DFT results

Measurements on NaNO2 (Imm2) find a density of 2.17 g/cm³.
Q: What does r2SCAN give for NaNO2 (sodium nitrite) (Amm2)?
A: The mass per unit volume is 2.246 g cm⁻³, the nearest-neighbor distance averaged over all atoms is 1.575 Å, the unit-cell edge length a is 3.082 Å, the unit-cell parameter b is 5.360 Å, the unit-cell parameter c is 6.175 Å and the average distance from the Na site to its 10 nearest neighbors is 2.705 Å.

Task: estimate the PET-OMat-S (machine-learned potential) result for Heusler MnFe2Si (ε = +1.5% along [001], all other strain components zero) (remark: without LO-TO splitting).
Answer: top zone-centre optical mode 329 cm⁻¹